Simulation summary

tetragonal SrLa2 (space group I4/mmm, #139), (110) slab, thickness t = 7.9 Å | PBEsol | workfunction: 2.77 eV